Crystal & Space group & Method & Result \\
\hline
tetragonal Sc$_4$TiIn$_3$ & I4/mmm, tetragonal & DFT (r2SCAN) & mean Bader charge (Sc) 1.29 e; mean Bader charge (Ti) -0.21 e; mean Bader charge (In) -1.65 e \\
monoclinic BaMgGa$_2$ & P2$_1$/m, monoclinic & DFT (r2SCAN) & mean Bader charge (Ba) 1.21 e; mean Bader charge (Mg) 1.44 e; mean Bader charge (Ga) -1.32 e \\
trigonal Li$_3$MgHg$_2$ & P$\bar{3}$m1, trigonal & DFT (r2SCAN) & mean Bader charge (Li) 0.86 e; mean Bader charge (Mg) 1.36 e; mean Bader charge (Hg) -1.96 e \\
tetragonal SrSn$_2$Bi & P4/mmm, tetragonal & r²SCAN+rVV10 & mean Bader charge (Sr) 1.31 e; mean Bader charge (Sn) -0.35 e; mean Bader charge (Bi) -0.61 e \\
orthorhombic SrMgIn & Pnma, orthorhombic & DFT (r2SCAN) & mean Bader charge (Sr) 1.30 e; mean Bader charge (Mg) 1.14 e; mean Bader charge (In) -2.44 e \\
triclinic Ru$_3$(CO)$_6$Cl$_6$·8H$_2$O & P$\bar{1}$, triclinic & r²SCAN+rVV10 & mean Bader charge (Ru) 1.18 e; mean Bader charge (H) 0.62 e; mean Bader charge (C) 1.11 e; mean Bader charge (O) -1.18 e; mean Bader charge (Cl) -0.60 e \\
orthorhombic PdIn$_5$ & Pmma, orthorhombic & DFT (r2SCAN) & mean Bader charge (Pd) -0.85 e; mean Bader charge (In) 0.17 e \\
BaGa2Sn & Pnma & DFT (r2SCAN) & mean Bader charge (Ba) 1.22 e; mean Bader charge (Ga) -0.43 e; mean Bader charge (Sn) -0.35 e \\
monoclinic C$_{15}$H$_{13}$ClN$_2$O$_2$ & Cc, monoclinic & r²SCAN+rVV10 & mean Bader charge (C) 0.18 e; mean Bader charge (H) 0.13 e; mean Bader charge (O) -1.22 e; mean Bader charge (N) -0.84 e; mean Bader charge (Cl) -0.26 e \\
tetragonal Sr$_2$PdCu$_3$Ga$_4$ & P$\bar{4}$m2, tetragonal & DFT (r2SCAN) & mean Bader charge (Sr) 1.38 e; mean Bader charge (Pd) -0.82 e; mean Bader charge (Cu) -0.50 e; mean Bader charge (Ga) -0.11 e \\
monoclinic Y$_2$I$_2$Cl & C2/m, monoclinic & r²SCAN+rVV10 & mean Bader charge (Y) 1.14 e; mean Bader charge (I) -0.73 e; mean Bader charge (Cl) -0.82 e \\
tetragonal TiTaMnRh & P4mm, tetragonal & DFT (r2SCAN) & mean Bader charge (Ti) 1.33 e; mean Bader charge (Ta) 0.86 e; mean Bader charge (Mn) -0.83 e; mean Bader charge (Rh) -1.36 e \\
orthorhombic Cs$_2$UO$_2$(P$_2$O$_7$) & Pmmn, orthorhombic & DFT (r2SCAN) & mean Bader charge (Cs) 0.92 e; mean Bader charge (U) 3.10 e; mean Bader charge (P) 3.86 e; mean Bader charge (O) -1.41 e \\
hexagonal La$_3$Ni$_3$Bi & P6$_3$/m, hexagonal & DFT (r2SCAN) & mean Bader charge (La) 1.25 e; mean Bader charge (Ni) -0.70 e; mean Bader charge (Bi) -1.64 e \\
tetragonal Nb$_2$FeCo$_9$ & P4/mmm, tetragonal & DFT (r2SCAN) & mean Bader charge (Nb) 1.18 e; mean Bader charge (Fe) 0.31 e; mean Bader charge (Co) -0.30 e \\
LaGaSe3 & C2/m & r²SCAN+rVV10 & mean Bader charge (La) 1.88 e; mean Bader charge (Ga) 1.10 e; mean Bader charge (Se) -0.99 e \\
monoclinic Ba$_5$Sb$_2$P & C2/c, monoclinic & r²SCAN+rVV10 & mean Bader charge (Ba) 1.16 e; mean Bader charge (Sb) -1.94 e; mean Bader charge (P) -1.91 e \\
tetragonal La$_6$Ge$_3$N$_2$ & I4/mmm, tetragonal & DFT (r2SCAN) & mean Bader charge (La) 1.56 e; mean Bader charge (Ge) -1.94 e; mean Bader charge (N) -1.77 e \\
hexagonal U$_3$NiRu$_2$Al$_3$ & P$\bar{6}$2m, hexagonal & DFT (r2SCAN) & mean Bader charge (U) 1.18 e; mean Bader charge (Ni) -2.63 e; mean Bader charge (Ru) -1.96 e; mean Bader charge (Al) 1.01 e \\
hexagonal BaGaSi & P6$_3$/mmc, hexagonal & DFT (r2SCAN) & mean Bader charge (Ba) 1.17 e; mean Bader charge (Ga) -0.37 e; mean Bader charge (Si) -0.80 e \\
triclinic MnAg$_3$Au$_6$ & P$\bar{1}$, triclinic & DFT (r2SCAN) & mean Bader charge (Mn) 1.03 e; mean Bader charge (Ag) 0.21 e; mean Bader charge (Au) -0.28 e \\
orthorhombic ErCoSi & Pnma, orthorhombic & DFT (r2SCAN) & mean Bader charge (Er) 1.49 e; mean Bader charge (Co) -0.69 e; mean Bader charge (Si) -0.80 e \\
C11H9N5O6 & P-1 & r²SCAN+rVV10 & mean Bader charge (C) 0.48 e; mean Bader charge (H) 0.27 e; mean Bader charge (O) -0.74 e; mean Bader charge (N) -0.64 e \\
orthorhombic NiAg$_3$Al$_6$ & Pnnm, orthorhombic & DFT (r2SCAN) & mean Bader charge (Ni) -2.88 e; mean Bader charge (Ag) -1.15 e; mean Bader charge (Al) 1.05 e \\
Mg3Pt4Al7 & C2/m & DFT (r2SCAN) & mean Bader charge (Mg) 1.62 e; mean Bader charge (Pt) -3.87 e; mean Bader charge (Al) 1.52 e \\
tetragonal MgPt$_2$Cu & I4/mmm, tetragonal & DFT (r2SCAN) & mean Bader charge (Mg) 1.64 e; mean Bader charge (Pt) -0.93 e; mean Bader charge (Cu) 0.22 e \\
MgAg6Zn6 & Immm & DFT (r2SCAN) & mean Bader charge (Mg) 1.58 e; mean Bader charge (Ag) -0.37 e; mean Bader charge (Zn) 0.10 e \\
trigonal TlDyCdCl$_6$ & P$\bar{3}$1c, trigonal & r²SCAN+rVV10 & mean Bader charge (Tl) 0.80 e; mean Bader charge (Dy) 2.13 e; mean Bader charge (Cd) 1.23 e; mean Bader charge (Cl) -0.69 e \\
tetragonal Ta$_6$VOs & I4/mmm, tetragonal & DFT (r2SCAN) & mean Bader charge (Ta) 0.26 e; mean Bader charge (V) 0.49 e; mean Bader charge (Os) -2.03 e \\
rhombohedral LaAu$_3$In$_7$ & R$\bar{3}$c, rhombohedral & DFT (r2SCAN) & mean Bader charge (La) 1.52 e; mean Bader charge (Au) -1.16 e; mean Bader charge (In) 0.28 e \\
ScZn4 & I4/mmm & DFT (r2SCAN) & mean Bader charge (Sc) 1.56 e; mean Bader charge (Zn) -0.39 e \\
orthorhombic Sr$_3$Pt$_2$Zn$_9$ & Immm, orthorhombic & DFT (r2SCAN) & mean Bader charge (Sr) 1.34 e; mean Bader charge (Pt) -1.25 e; mean Bader charge (Zn) -0.17 e \\